With HSE06, we obtain for C14H4N2O8Zn2 in P42/mnm a calculated smallest valence-to-conduction band separation at the same k-point of 4.06 eV and a calculated band gap in the presence of spin-orbit coupling of 4.01 eV.
With HSE06, we obtain for C12H11Br2CuN3 in P21 a calculated smallest valence-to-conduction band separation at the same k-point of 2.75 eV.
With HSE06, we obtain for monoclinic In3MoO7 in P2_1 a calculated smallest valence-to-conduction band separation at the same k-point of 1.95 eV.
With HSE06, we obtain for trigonal LaCrSeO6 in P-31c a calculated smallest valence-to-conduction band separation at the same k-point of 3.90 eV.
Calculations on monoclinic Cs2V2O5 in C2/m with HSE06 yield a calculated smallest valence-to-conduction band separation at the same k-point of 3.30 eV.
With HSE06, we obtain for AgInHfTe3 in P21/m a calculated smallest valence-to-conduction band separation at the same k-point of 0.60 eV, a calculated band gap in the presence of spin-orbit coupling of 0.38 eV and a calculated lowest direct bandgap including spin-orbit interaction of 0.53 eV.
With HSE06, we obtain for SrMg3(CO3)4 in R32 a calculated smallest valence-to-conduction band separation at the same k-point of 6.98 eV and a calculated band gap in the presence of spin-orbit coupling of 6.95 eV.
With HSE06, we obtain for orthorhombic KAg2Hg2F7 in Imm2 a calculated smallest valence-to-conduction band separation at the same k-point of 2.15 eV, a calculated band gap in the presence of spin-orbit coupling of 1.97 eV and a calculated lowest direct bandgap including spin-orbit interaction of 2.04 eV.
Calculations on tetragonal BaSrSi in P4/nmm with HSE06 yield a calculated smallest valence-to-conduction band separation at the same k-point of 0.28 eV, a calculated band gap in the presence of spin-orbit coupling of 0.27 eV and a calculated lowest direct bandgap including spin-orbit interaction of 0.27 eV.
Calculations on orthorhombic Sr2ZnTeS5 in Cmc2_1 with r2SCAN yield a calculated smallest valence-to-conduction band separation at the same k-point of 1.02 eV and a calculated band gap in the presence of spin-orbit coupling of 0.69 eV.
With HSE06, we obtain for triclinic Ca3Cr3(PO4)4 in P-1 a calculated smallest valence-to-conduction band separation at the same k-point of 4.62 eV.
Calculations on triclinic C18H10FeN4 in P-1 with HSE06 yield a calculated smallest valence-to-conduction band separation at the same k-point of 2.01 eV and a calculated band gap in the presence of spin-orbit coupling of 1.99 eV.
With HSE06, we obtain for tetragonal Tl3UF8 in I4/mmm a calculated smallest valence-to-conduction band separation at the same k-point of 2.98 eV.
With HSE06, we obtain for Tl2Zn3RuF12 in R-3m a calculated smallest valence-to-conduction band separation at the same k-point of 2.60 eV.
Calculations on triclinic C12H10Cl2N6O8 in P-1 with HSE06 yield a calculated smallest valence-to-conduction band separation at the same k-point of 2.99 eV and a calculated band gap in the presence of spin-orbit coupling of 2.99 eV.
Calculations on monoclinic Na3PaGe2Se6 in C2/m with HSE06 yield a calculated smallest valence-to-conduction band separation at the same k-point of 2.08 eV, a calculated band gap in the presence of spin-orbit coupling of 1.88 eV and a calculated lowest direct bandgap including spin-orbit interaction of 1.94 eV.
With HSE06, we obtain for triclinic C9H5ClN2O2 in P-1 a calculated smallest valence-to-conduction band separation at the same k-point of 3.40 eV and a calculated band gap in the presence of spin-orbit coupling of 3.40 eV.
With HSE06, we obtain for Ba2Fe2As2N in C2/m a calculated smallest valence-to-conduction band separation at the same k-point of 1.43 eV.
Calculations on orthorhombic LiAlP4O12 in Pbcn with HSE06 yield a calculated smallest valence-to-conduction band separation at the same k-point of 7.91 eV and a calculated band gap in the presence of spin-orbit coupling of 7.91 eV.
With r2SCAN, we obtain for orthorhombic K2EuF6 in Immm a calculated smallest valence-to-conduction band separation at the same k-point of 0.31 eV.
With HSE06, we obtain for orthorhombic TlSrCrF6 in Imma a calculated smallest valence-to-conduction band separation at the same k-point of 4.53 eV and a calculated band gap in the presence of spin-orbit coupling of 4.41 eV.
Calculations on tetragonal CsRb2NpF8 in I-4m2 with r2SCAN yield a calculated smallest valence-to-conduction band separation at the same k-point of 0.90 eV and a calculated band gap in the presence of spin-orbit coupling of 0.86 eV.
Calculations on triclinic KAg2ZrF8 in P-1 with HSE06 yield a calculated smallest valence-to-conduction band separation at the same k-point of 1.22 eV.
With HSE06, we obtain for rhombohedral Sr8CaP6 in R-3 a calculated smallest valence-to-conduction band separation at the same k-point of 1.70 eV and a calculated band gap in the presence of spin-orbit coupling of 1.23 eV.